[DFT-PBEsol] orthorhombic AgCu3Al4 [Cmmm]: calculated band gap = 0.00 eV
[DFT (LDA)] SrCaI4 [Cmmm]: calculated band gap = 3.21 eV
[DFT-HSE06] monoclinic BeMg3Te4 [Cm], uniaxial [010] strain of -1%: calculated smallest direct gap = 3.085 eV
[DFT-r2SCAN] orthorhombic Ga2AlP2N [Imm2]: formation energy = -0.61 eV/atom